[r²SCAN on HSE06 geometries] BN (#216), cobalt replacing boron (Co_B), charge 0, spin 1, about Cs symmetry, nucleus: B with 4 N at 1.51 to 1.57 Å, 2.63 Å from the atom with the most spin: boron-11 quadrupole coupling constant (QCC) = 0.25 MHz, integrated spin magnetization in the atom's Voronoi volume = 0.008 electrons